Simulation summary

GGA-PBEsol predicts that CrWN2 in Pmm2 (+1% uniaxial strain along [010]) has a longest N–neighbour distance in the first coordination sphere of 2.135 Å and a mean lateral strain ε_lat of -0.199 %. GGA-PBEsol gives In2AlN2As in No. 6 (biaxially strained by -0.8% in the (010) plane) a longest N–neighbour distance in the first coordination sphere of 2.385 Å and a lattice strain perpendicular to the (010) planes of 0.596 %.